DFT results

HSE06 predicts that the Al_{Ti} defect in rutile TiO2 (P42/mnm, no. 136) (charge 0, spin 1/2, about C1 symmetry, nucleus: O with 2 Ti at 1.92 to 1.94 Å and 1 Al at 1.94 Å, 2.7 Å from the atom with the most spin) has an isotropic ¹⁷O hyperfine coupling a of -5.74 MHz, an axial ¹⁷O hyperfine coupling b (A∥ = a + 2b) of -4.14 MHz, a net spin on the atom (in its Voronoi cell) of 0.022 electrons, a net s spin on the atom (in its PAW sphere) of 0.001 electrons and a net p spin on the atom (in its PAW sphere) of 0.020 electrons. r²SCAN gives w-AlN:Sc with Sc at 27.1% of cation sites (film orientation (0001), -1% biaxial strain, single quasi-random Al35Sc13N48 supercell, mono-domain) (remark: not checked against measurements) a piezoelectric constant e33 of 1.86 C/m², a piezoelectric constant e31 of -0.72 C/m², a piezoelectric constant e15 of -0.32 C/m² and a piezoelectric constant e31,f of a clamped film of -1.61 C/m². r²SCAN+rVV10 predicts that polar orthorhombic (Pca21) HfO2 with Er on 6.25% of the cation sites and compensating vacancies on 1.56% of the O sites ((001) film, 0% epitaxial strain, one Hf30Er2O63 SQS supercell) has a mean Born effective charge of Er of 3.91 e, a mean Born effective charge of Hf of 5.17 e and a mean Born effective charge of O of -2.59 e. r²SCAN+rVV10//rev-vdW-DF2 predicts that the dissociation of Al(N(CH3)2)2F* into Al(N(CH3)2)F* and N(CH3)2* on Al-terminated γ-TiAl(110) (remark: the same calculation in rev-vdW-DF2 missed its lab check; the slab's lower magnetic state isn't used) has an activation barrier from the adsorbed reactant of 1.08 eV and an energy of the transition state relative to the gas-phase reactant of -2.12 eV. ωB97M-V//ωB97X-D3(BJ) gives the electron-induced dipolar dissociation of gaseous C2F3Br into Br⁻ and C2F3⁺ (parent molecule: bromotrifluoroethylene) (remark: not checked against measurements; a ground state's spin is unsure) a thermochemical threshold energy at 0 K of 10.12 eV. CCSD(T)//ωB97X-D3(BJ) gives dissociative electron attachment to gas-phase GeCl(NH2)3 yielding Ge(NH2)3⁻ + Cl (remark: not checked against measurements) a thermochemical threshold energy at 0 K of 2.73 eV. CCSD(T)//ωB97X-D3(BJ) gives the gas-phase electron-impact dissociative ionization e + NbO(OH)2 → NbO(OH)⁺ + OH + 2e (remark: not checked against measurements; some of this molecule's thresholds have a large triples correction) a thermochemical threshold energy at 0 K of 12.69 eV. transition-state theory on ωB97M-V//PBE0-D3(BJ) predicts that the gas-phase reaction Bi(NEt2)3 + H2O → Bi(NEt2)2(OH) + HNEt2 (remark: not checked against measurements; the reactants first form a complex; the barrier from the reactants' complex may be much higher) has a log10 of the rate per molecule in s⁻¹ under 100 Pa of the co-reactant (200 °C) of 2.0, a log10 of the rate per molecule in s⁻¹ under 100 Pa of the co-reactant (300 °C) of 2.0 and a log10 of the rate per molecule in s⁻¹ under 100 Pa of the co-reactant (400 °C) of 2.0. r²SCAN-D4/SMD//B3LYP-D4 with no outer waters gives the reaction [Ru(H2O)6]³⁺ + C2H7NO ⇌ [Ru(C2H7NO)(H2O)4]³⁺ + 2 H2O in aqueous solution (ligand, in any protonation state: ethanolamine) (remark: the same calculation in ωB97M-V/SMD missed its lab check; the method's mean absolute error on like measurements is 8.8 log units) a log10 of the binding constant at 25 °C of 16.2. B2GP-PLYP-D3(BJ)//ωB97X-D3(BJ) predicts that gaseous NiCl2(OMe2) (name: dichloro(dimethyl ether)nickel) (remark: not checked against measurements; a ground state's spin is unsure) has an adiabatic ionization energy of 9.81 eV. B3LYP-D4/C-PCM gives the aqueous cleavage of the Si-N bond of Si(NHSiH3)3-NH2 (a cluster model of silicon nitride) by H2O2 (keeping its O-O bond) (extra explicit waters: 3, etchant: 1 M, mechanism: associative) (remark: this method missed its lab check; ωB97M-V's Si-N barriers are far below those from measured etch rates) a Gibbs energy rise at 25 °C (between the two points that set ωB97M-V's barrier) of 56.4 kJ/mol. harmonic transition-state theory on optB88-vdW//rev-vdW-DF2 gives Mo(OH)_ads → MoO_ads + H_ads on silicon-terminated Mo5Si3(110) (remark: the same calculation in rev-vdW-DF2 missed its lab check on barriers; the barrier may be too low, as DFT didn't follow the whole path) a log10 of the forward rate constant in s⁻¹ (200 °C) of 1.9, a log10 of the forward rate constant in s⁻¹ (300 °C) of 3.7, a log10 of the forward rate constant in s⁻¹ (400 °C) of 5.0 and a log10 of the backward rate constant in s⁻¹ (300 °C, per site at unit coverages) of 1.4. r²SCAN + harmonic transition-state theory gives F migration by the interstitial mechanism in Mo3Al (Pm-3n) (under 1 bar each of HF and H2, as if the solution stayed dilute and no compound formed) (remark: not checked against measurements) a log10 of the permeability in atoms/(m s) (100 °C) of -39.9, a log10 of the permeability in atoms/(m s) (400 °C) of -14.3 and a log10 of the permeability in atoms/(m s) (800 °C) of -2.3. LC-ωPBE-D3(BJ)/SMD//B3LYP-D4 predicts that the aqueous cleavage of the Nb-N bond of NbO(OH)2-NHNbO(OH)2 (a cluster model of the oxidised surface of a nitride of Nb) by acid hydrolysis with H3O⁺ (3 further explicit waters, etchant at 1 mol/L, hydrolysis) (remark: this method missed its lab check; includes the metal's uptake of water; the metal may hold too few waters; forms with a further bridge, which can be much lower, were left out) has a Gibbs energy of the reactant complex relative to the separated reactants (25 °C) of -66.2 kJ/mol and a Gibbs energy of the product complex relative to the separated reactants (25 °C) of -107.2 kJ/mol. r²SCAN gives the 36 In atoms in amorphous In-Ga-Zn oxide (In:Ga:Zn = 3:1:2) (defect-free, quenched sample 5) (remark: such values missed their lab check, which had only other elements; a learned potential made the glass) a mean size of the quadrupole coupling C_Q of ¹¹⁵In (over all) of 196 MHz, a mean size of the quadrupole coupling C_Q of ¹¹⁵In (over the 4 bonded to 4 O) of 241 MHz, a mean size of the quadrupole coupling C_Q of ¹¹⁵In (over the 20 bonded to 5 O) of 194 MHz and a mean size of the quadrupole coupling C_Q of ¹¹⁵In (over the 12 bonded to 6 O) of 186 MHz. rev-vdW-DF2 predicts that the reaction Ru(Me-amd)* + O* → Ru* + CH3NC(CH3)(O)NCH3* on Ru(10-15) (Me-amd: N,N'-dimethylacetamidinate) (remark: this method puts whole depositions too far uphill) has a reaction energy (each species adsorbed separately) of 1.20 eV. r²SCAN with spin–orbit coupling gives LiPt7 (Fm-3m) (r2SCAN structure) a ballistic conductance per area (across the (001) plane) of 1.18 ×10¹⁵ S/m², a ballistic conductance per area (across the (110) plane) of 1.20 ×10¹⁵ S/m² and a ballistic conductance per area (across the (111) plane) of 1.15 ×10¹⁵ S/m². PBE0-D3(BJ)//ωB97X-D3(BJ) predicts that the gas-phase dissociative electron attachment e⁻ + GaMeCl2 → GaMeCl + Cl⁻ (remark: not checked against measurements) has a thermochemical threshold energy at 0 K of 0.80 eV. LAK on r²SCAN geometries gives a Ga atom (neighbours O at 1.87, 1.88, 1.89, 1.99 and 2.12 Å; nearest metal Zn at 2.88 Å; 2.62 Å from the defect) at interstitial H (charge 0; as H on metal; nearest metals Zn at 2.0 Å, Ga at 2.1 Å, Ga at 2.6 Å, Ga at 2.9 Å and Ga at 3.2 Å) in amorphous In-Ga-Zn oxide (In:Ga:Zn = 1:4:1) (remark: a learned potential made the glass; this form is never the stable one in HSE06) a net s spin on the atom (in its PAW sphere) of -0.002 electrons, a net p spin on the atom (in its PAW sphere) of -0.003 electrons and a net d spin on the atom (in its PAW sphere) of -0.001 electrons. RPA@PBEsol//r²SCAN+rVV10 gives InMe3 adsorbed on fluorinated α-Al2O3(0001), with 15.3 bridging F per nm² (not dissociated, surface concentration 0.73E14 cm-2) (remark: not checked against measurements) an adsorption energy (negative if bound) of -0.28 eV. DD-RSH-CAM predicts that P on Ga's site in beta-Ga2O3 (C2/m) (on the 4i site with 4 O neighbours at a mean 1.85 Å) has a distance from the P atom to its nearest neighbour, O (charge +2) of 1.53 Å and a displacement of the P atom from the lattice site (charge +2) of 0.05 Å. CCSD(T)//ωB97X-D3(BJ) gives the gas-phase dissociative electron attachment e⁻ + GaMeCl → GaMe + Cl⁻ (remark: not checked against measurements) a thermochemical threshold energy at 0 K of -0.67 eV. PBEsol on HSE06 geometries predicts that the (F_{C}–P_{Si}) defect complex in 4H-SiC (4H polytype, charge +1, spin 1/2, on the hexagonal site of Si and the quasi-cubic site of C, about C1 symmetry, nucleus: C with 4 Si at 1.88 to 1.89 Å, 1.88 Å from the atom with the most spin) has an isotropic ¹³C hyperfine coupling a of 4.05 MHz, an axial ¹³C hyperfine coupling b (A∥ = a + 2b) of 3.10 MHz and a net spin on the atom (in its Voronoi cell) of 0.036 electrons. LAK on r²SCAN geometries predicts that an In atom (bonded to 5 O; 3.93 Å from the defect) at an O vacancy holding one H (charge +1; as H on metal; the missing O was bonded to 1 In and 3 Zn; nearest metals Zn at 1.6 Å, Zn at 2.3 Å, In at 2.3 Å, Zn at 2.9 Å and Zn at 3.6 Å) in indium zinc oxide (amorphous, 1 In per 2 Zn) (remark: such values missed their lab check, which had only other elements; a learned potential made the glass; includes a lasting rearrangement of the glass) has a quadrupole coupling C_Q of ¹¹⁵In of -150 MHz. B2GP-PLYP-D3(BJ)//ωB97X-D3(BJ) gives the gas-phase dissociative ionization e⁻ + CCl2 → CCl + Cl⁺ + 2 e⁻ (remark: this method's mean absolute error is over its lab check's limit) a thermochemical threshold energy at 0 K of 16.09 eV. rev-vdW-DF2//r²SCAN+rVV10 gives XeF2 adsorbed on bare Si(100), with buckled dimers (p(2×2)) (coverage 0.85 per nm², reacted: split into Xe (unbound) and 2 × F (on Si), 2 Xe-F bonds opened) (remark: the same calculation in r2SCAN+rVV10 missed its lab check) a reactive adsorption energy from the gas (negative if exothermic) of -7.85 eV. HSE06-D3(BJ)//r²SCAN+rVV10 predicts that SiHCl3 adsorbed on dried a-SiO2 substrate with strained Si exposed at the surface and free OH at 1.4 groups/nm² (surface cell area 1.45 nm²) (remark: not checked against measurements; one patch of a glass that a learned potential made; the slab has a lower form) has a molecular adsorption energy (negative if bound) of -0.72 eV. HSE06 (partly with r²SCAN force constants) + T-matrix and Boltzmann transport gives the Ta_{Ge} defect in zinc-blende Ge0.5Si0.5 (F-43m, no. 216) (ordered configuration, -1 charge state, 2 unpaired spins, carrier scattering excluded, defect density 1e20 cm⁻³) (remark: the same calculation in r2SCAN missed its lab check on dopants that give free carriers; leaves out scattering by the defect's spin or reorientation; from a small supercell, whose images affect the defect strongly; the real, disordered material conducts heat much less well) a mean phonon-defect scattering rate from the mass change alone (0.5 THz) of 0.022 ns⁻¹, a mean phonon-defect scattering rate from the mass change alone (1 THz) of 0.46 ns⁻¹, a mean phonon-defect scattering rate from the mass change alone (1.5 THz) of 4.0 ns⁻¹, a mean phonon-defect scattering rate from the mass change alone (2 THz) of 45 ns⁻¹, a mean phonon-defect scattering rate from the mass change alone (3 THz) of 57 ns⁻¹ and a mean phonon-defect scattering rate from the mass change alone (4 THz) of 35 ns⁻¹. HSE06 on r²SCAN geometries predicts that an O atom (bonded to 2 Ga and 2 Zn; to 1 Ga and 2 Zn without the defect; 2.73 Å from the defect) at an O vacancy holding two H (charge 0; as two H on metals; the missing O was bonded to 2 Ga and 1 Zn; nearest metals Ga at 1.8 Å, Zn at 2.0 Å, Zn at 2.5 Å, Zn at 2.6 Å and Zn at 3.5 Å) in amorphous Ga-Zn oxide (Ga:Zn = 1:2) (remark: such values missed their lab check; a learned potential made the glass; includes a lasting rearrangement of the glass) has a quadrupole coupling C_Q of ¹⁷O of -2.60 MHz. HSE06 gives tetragonal (P42/nmc) Hf0.5Zr0.5O2 with Dy on 18.8% of the cation sites and compensating vacancies on 4.69% of the O sites (stress-free, one quasi-random Hf13Zr13Dy6O61 cell) (remark: not checked against measurements; the tetragonal cell is distorted, and is tetragonal only on average; nearer to cubic than to tetragonal) a shortest edge of the pseudocubic cell of 5.138 Å, a middle edge of the pseudocubic cell of 5.147 Å and a longest edge of the pseudocubic cell of 5.148 Å. detailed balance with unit sticking on RPBE//rev-vdW-DF2 predicts that CH3CH(CH3)NCH2 on the Al/Co-terminated (110) surface of CoAl (remark: the same calculation in rev-vdW-DF2 missed its lab check on binding energies) has a log10 of the desorption rate constant in s⁻¹ (200 °C) of 10.1, a log10 of the desorption rate constant in s⁻¹ (300 °C) of 11.5 and a log10 of the desorption rate constant in s⁻¹ (400 °C) of 12.5. CCSD(T)//ωB97X-D3(BJ) predicts that the gas-phase dissociative electron attachment e⁻ + Mo(C2H4)(CO)2 → Mo(C2H4)(CO)⁻ + CO (remark: not checked against measurements; some of this molecule's thresholds have a large triples correction; a ground state's spin is unsure) has a thermochemical threshold energy at 0 K of 1.12 eV.